Computed values

Q: What does r2SCAN+SOC give for SrYGa₄ in I4̄m2 (remark: doubtful: it includes the strain energy of another functional's geometry)?
A: The enthalpy of formation is -0.6 eV atom⁻¹.

Task: estimate the EAM (force field) result for TiCo4Ni4 in I4/mmm.
Answer: Debye temperature derived from elastic moduli 416.4 K

Task: estimate the HSE result for the (001) facet of WRh₂ in I4₁/amd (film thickness 5.7 Å).
Answer: E_vac − E_F 4.9 eV

Q: What does PBEsol+DMFT give for Sb_Ge in FeGe₂ in I4/mcm (1/16 substitution)?
A: The largest lasting magnetic moment of any d shell in the paramagnetic regime is 0.982 μB and the maximum short-time (τ = 0) d-shell moment is 1.924 μB.

Q: What does HSE give for Ge substituting for In in BaMgPt2In in I-4m2 (1 in 5)?
A: The substitution energy is 0.0 eV.

Q: What does HISS give for Ta_Sn in a sheet of SnTeS₄ (1/12 substitution)?
A: The ionization energy is 6.1 eV.

Q: What does HSE give for MnHgTe2 in R-3m?
A: The DOS near E_F (about ±0.2 eV) is 0.287 states/eV per atom, the spin polarization near the Fermi level is 46.57 % and the highest spin moment of any atom is 4.017 μB.

Task: estimate the DFT-LDA result for the (010) facet of CsRbAuP in Ama2 (film thickness 7.6 Å).
Answer: E_vac − E_F 0.1 eV

Task: estimate the HISS result for the (110) surface of Ag4Zn5Al in P4/mmm (7.9 Å film) (remark: doubtful: it includes the strain energy of another functional's geometry).
Answer: surface energy 1.0 J/m²

Task: estimate the vdW-DF-cx result for Pt_Ni in ZrNiCuZn in F4̄3m (1/8 substitution) (remark: doubtful: it includes the strain energy of another functional's geometry).
Answer: substitution energy -0.9 eV

Task: estimate the rMS-RPBEl result for a neutral Ca interstitial in Ca6Mg2N in Fm-3m (36-atom cell, from the pure elements) (remark: doubtful: it includes the strain energy of another functional's geometry).
Answer: E_form 3.0 eV

Q: What does HSE give for the (100) facet of MgNi₂Si₂ in I4/mmm (film thickness 9.5 Å)?
A: The DOS near E_F (about ±0.2 eV) is 0.301 states/eV per atom.